{"compound": "monoclinic Rb2BaSn2Se4", "space_group": "C2/m, #12", "method": "DFT-PBEsol", "remark": "doubtful", "reciprocal of the direction-averaged inverse hole effective mass [mₑ]": 0.628}